First-principles data

## [SnF<sub>2</sub>(H<sub>2</sub>O)<sub>4</sub>]²⁺ in aqueous solution, oct., spin mult. 1
B3LYP-D4/C-PCM with 12 explicit outer waters results
mean bond length from Sn to F: 1.998 Å
mean bond length from Sn to water: 2.087 Å
number of hydrogen bonds donated to the outer waters: 8
number of hydrogen bonds accepted from the outer waters: 2

## [SnF<sub>3</sub>(OH)<sub>3</sub>]2− in water, oct., spin mult. 1
B3LYP-D4/C-PCM with 12 explicit outer waters results
mean bond length from Sn to F: 2.065 Å
mean bond length from Sn to hydroxide: 2.039 Å
number of hydrogen bonds donated to the outer waters: 3
number of hydrogen bonds accepted from the outer waters: 8